orthorhombic WCoN2 in No. 63 by r²SCAN -> net moment 0.0 μB per atom
Si2Se3 in P6122 by r2SCAN+rVV10 -> net moment 0.0 μB per atom
tetragonal Sc2Ni2Te5 in No. 123 by r2SCAN+rVV10 -> net moment 0.0 μB per atom
cubic CdRuLu2 in No. 221 by r²SCAN -> net moment 0.0 μB per atom
monoclinic Ni3Te5 in No. 12 by r2SCAN+rVV10 -> net moment 0.0 μB per atom
monoclinic Sr2ZnO6S in No. 4 by r²SCAN -> net moment 0.0 μB per atom
tetragonal Ni2CoTiSb4 in No. 123 by r2SCAN+rVV10 (remark: the magnetic order is undecided) -> net moment 0.1 μB per atom
tetragonal Zr2YTe3 in No. 139 by r2SCAN+rVV10 -> net moment 0.0 μB per atom